Calculated properties

orthorhombic vanadium pentoxide (Pmmn), substitutional yttrium impurity at the vanadium site (Y_V), 1 in 8 by r2SCAN => a-axis length 3.544 angstrom, avg. dopant–NN distance (5 neighbors) 2.250 angstrom, volume change per atom 11.03 %
TiTa2Ge3Si3 (C2), Hf substituting for Ta, 16.7% Hf by r2SCAN => a-axis length 4.858 angstrom, length of lattice vector b 8.454 angstrom, lattice constant c 6.687 angstrom, avg. dopant–NN distance (10 neighbors) 2.773 angstrom, volume change per atom 1.138 %
GaMnGe (P4/nmm), substitutional tin impurity at the germanium site (Sn_Ge), 1 in 8 by r2SCAN => a-axis length 4.075 angstrom, lattice constant c 5.931 angstrom, avg. dopant–NN distance (9 neighbors) 2.805 angstrom, volume change per atom 2.551 %
AlGa2Sb3 (P63mc) by HSE06 => a-axis length 4.335 angstrom, lattice constant c 21.43 angstrom, ρ_calc 5.063 g/cc, mean nearest-neighbor separation 2.660 angstrom, minimum nearest-neighbour distance 2.658 angstrom